monoclinic zirconium(IV) oxide, F interstitial paired with a F-on-O substitution (F$_\text{i}$–F$_\text{O}$), charge +1, spin 1/2, on the O site with 3 Zr at a mean 2.09 Å, about C1 symmetry, nucleus: Zr with 7 O at 2.05 to 2.27 Å, 3.53 Å from the atom with the most spin
functional: PBEsol on HSE06 geometries
e²qQ/h (⁹¹Zr): -19.3 MHz
Voronoi spin population of the atom: -0.001 electrons

m-hafnium(IV) oxide, Zr-on-Hf substitution paired with a Mg-on-Hf substitution (Zr$_\text{Hf}$–Mg$_\text{Hf}$), charge -1, spin 1/2, about C1 symmetry, nucleus: Zr with 7 O at 1.97 to 2.32 Å, part of the defect, 4.33 Å from the atom with the most spin
functional: PBEsol on HSE06 geometries
remark: this charge is never the stable one
e²qQ/h (⁹¹Zr): -24.3 MHz
Voronoi spin population of the atom: 0.000 electrons

HfZrO4 in Pc, La on Hf's site next to a vacancy of O, polar orthorhombic phase, Hf and Zr in alternate (001) planes, charge +2, spin 1/2, on the O site with 2 Hf and 1 Zr at a mean 2.11 Å, about C1 symmetry, nucleus: Zr with 7 O at 2.03 to 2.28 Å, 2.28 Å from the atom with the most spin
functional: HSE06
remark: the defect's images may have set the spin's place
e²qQ/h (⁹¹Zr): -35.4 MHz
η: 0.25
Voronoi spin population of the atom: -0.005 electrons
integrated s spin density inside the atomic PAW sphere: -0.001 electrons
d-orbital spin population in the atom's PAW sphere: -0.005 electrons

ZrSiO4 in I41/amd, F on O's site next to a vacancy of O, charge -2, spin 1/2, about Cs symmetry, nucleus: Zr with 7 O at 2.23 to 2.79 Å and 1 Si at 2.52 Å, with the most spin
functional: DD-PBE0 on HSE06 geometries
remark: not checked against measurements
e²qQ/h (⁹¹Zr): 14.7 MHz

cubic yttrium sesquioxide in Ia$\bar{3}$, Zr-on-Y substitution paired with a Hf-on-Y substitution (Zr$_\text{Y}$–Hf$_\text{Y}$), charge +1, spin 1/2, on the Y site with 6 O at a mean 2.28 Å and the Y site with 6 O at a mean 2.28 Å, about C1 symmetry, nucleus: Zr with 6 O at 2.11 to 2.26 Å, part of the defect and with the most spin
functional: DD-PBE0 on HSE06 geometries
remark: not checked against measurements
e²qQ/h (⁹¹Zr): -26.5 MHz

alpha-aluminum(III) oxide in R$\bar{3}$c, H interstitial paired with a Zr-on-Al substitution (H$_\text{i}$–Zr$_\text{Al}$), charge -1, spin 1/2, about C1 symmetry, nucleus: Zr with 1 H at 1.77 Å and 6 O at 2.07 to 2.22 Å, part of the defect and with the most spin
functional: PBEsol on HSE06 geometries
remark: not checked against measurements
e²qQ/h (⁹¹Zr): -48.3 MHz